Calculated properties

DFT-PBEsol gives ordered In$_{0.5}$Ga$_{0.5}$Se in I222 (-0.5% uniaxial strain along [010]) an energy relative to the unstrained cell of 0.111 meV/atom and a uniaxial stress, positive in tension of -0.224 GPa. PET-OMat-S+D3(BJ) (machine-learned potential) predicts that ZrTe5 in Cmcm (+3% uniaxial strain along [100]) has an energy relative to the unstrained cell of 4.601 meV/atom and a uniaxial stress, positive in tension of 1.642 GPa. PET-OMat-S (machine-learned potential) gives Co$_{2}$Nb in Fd$\bar{3}$m (+0.5% biaxial strain in the (111) plane) an energy relative to the unstrained cell of 0.821 meV/atom and a mean in-plane stress, positive in tension of 2.016 GPa. DFT-PBEsol predicts that NiFe$_{3}$B$_{4}$ in Pmn2$_{1}$ (+1.5% biaxial strain in the (100) plane) (remark: doubtful) has an energy relative to the unstrained cell of 4.628 meV/atom. MACE-MPA-0 (machine-learned potential) predicts that MoW$_{2}$HfN$_{4}$ in P$\bar{3}$m1 (+3% biaxial strain in the (10-10) plane) has an energy relative to the unstrained cell of 36.05 meV/atom and a mean in-plane stress, positive in tension of 17.74 GPa. DFT-PBE gives Cd$_{2}$Pb$_{8}$S$_{5}$Te$_{5}$ in Cm (+2% uniaxial strain along [100]) an energy relative to the unstrained cell of 1.665 meV/atom and a uniaxial stress, positive in tension of 0.864 GPa. DFT (LDA) gives GeSi$_{2}$O$_{6}$ in C222 (+1.5% uniaxial strain along [001]) an energy relative to the unstrained cell of 0.766 meV/atom and a uniaxial stress, positive in tension of 1.196 GPa. DFT-PBE gives TlGaTe$_{2}$ (thallium gallium telluride) in I4/mcm (-4.5% uniaxial strain along [001], other dimensions held) an energy relative to the unstrained cell of 12.62 meV/atom and a uniaxial stress, positive in tension of -2.890 GPa. PET-OMAD-S+D3(BJ) (machine-learned potential) gives ZrI$_{4}$ (zirconium tetraiodide) in P2/c (+2.4% uniaxial strain along [100]) an energy relative to the unstrained cell of 1.542 meV/atom and a uniaxial stress, positive in tension of 0.572 GPa. DFT-PBE predicts that ordered Sn$_{0.5}$Si$_{0.5}$O$_{2}$ in Cc (+3.6% shear strain between [010] and [001]) has an energy relative to the unstrained cell of 1.102 meV/atom and a shear stress of 0.510 GPa. PBE+D3(BJ) predicts that ordered Hg$_{0.5}$Zn$_{0.5}$S in P3m1 (+1% biaxial strain in the (10-10) plane) has an energy relative to the unstrained cell of 1.258 meV/atom and a mean in-plane stress, positive in tension of 0.834 GPa. PBE+D3(BJ) predicts that a freestanding sheet of BiSb$_{3}$Te$_{6}$ (+1.5% biaxial strain in its plane) has an energy relative to the unstrained cell of 3.458 meV/atom and a mean in-plane stress, positive in tension of 1.114 N/m. rVV10 gives a freestanding sheet of PbSe (lead selenide) (-0.5% uniaxial strain in its plane, at right angles to a shortest lattice vector) an energy relative to the unstrained cell of 0.159 meV/atom and a uniaxial stress, positive in tension of -0.168 N/m. revPBE gives Al$_{2}$NP in R3m (+1.5% biaxial strain in the (0001) plane, other dimensions held) an energy relative to the unstrained cell of 5.142 meV/atom and a mean in-plane stress, positive in tension of 3.406 GPa. DFT-PBEsol predicts that Mg2ZnO3 in P-3m1 (-1% biaxial strain in the (0001) plane) has an energy relative to the unstrained cell of 1.922 meV/atom and a mean in-plane stress, positive in tension of -2.632 GPa. DFT-PBEsol predicts that spinel Rh$_{2}$MgO$_{4}$ (-1% uniaxial strain along [001]) has an energy relative to the unstrained cell of 0.378 meV/atom and a uniaxial stress, positive in tension of -0.996 GPa.